First-principles data

Q: What does PBEsol give for PbSiGe₂ (P-4m2, tetragonal) (+1% [110] uniaxial strain, lateral dimensions fixed)?
A: The ΔE vs. the undeformed cell is 0.704 meV atom⁻¹ and the axial stress under uniaxial loading (tensile positive) is 0.841 GPa.

Task: estimate the PW91 result for Cu7Zn (P2/m) (+0.8% biaxial strain in the (001) plane) (remark: doubtful: it includes the strain energy of another functional's geometry).
Answer: ΔE vs. the undeformed cell 1.724 meV atom⁻¹

Q: What does r2SCAN give for GeTiO₄ (F-43m, cubic) (biaxially strained by -1.5% in the (001) plane)?
A: The ΔE vs. the undeformed cell is 2.510 meV atom⁻¹ and the direction-averaged in-plane stress σ_ip (positive for tension) is -1.095 GPa.

Q: What does PBE give for Cd₆S₃Se₂Te (P31m, trigonal) (+3% uniaxial deformation along [1-100])?
A: The ΔE vs. the undeformed cell is 3.134 meV atom⁻¹ and the axial stress under uniaxial loading (tensile positive) is 1.229 GPa.

Task: estimate the SevenNet-l3i5 (machine-learned potential) result for Ti₂NbN₃ (Immm, orthorhombic) (biaxially strained by +1.5% in the (001) plane).
Answer: ΔE vs. the undeformed cell 6.452 meV atom⁻¹ and direction-averaged in-plane stress σ_ip (positive for tension) 6.835 GPa

Q: What does PET-OMat-S (machine-learned potential) give for Ta₂TiVC₄ (Pmmm, orthorhombic) (+1.6% (010) biaxial strain, out-of-plane dimension fixed)?
A: The ΔE vs. the undeformed cell is 11.52 meV atom⁻¹ and the direction-averaged in-plane stress σ_ip (positive for tension) is 10.45 GPa.

Task: estimate the LDA result for hexagonal-diamond Ge (P63/mmc) (-1.6% biaxial strain in the (10-10) plane).
Answer: ΔE vs. the undeformed cell 5.948 meV atom⁻¹ and direction-averaged in-plane stress σ_ip (positive for tension) -2.628 GPa

Task: estimate the PBEsol result for CsW2O6 (Fd-3m) (+2% biaxial strain in the (001) plane).
Answer: ΔE vs. the undeformed cell 8.781 meV atom⁻¹ and direction-averaged in-plane stress σ_ip (positive for tension) 4.663 GPa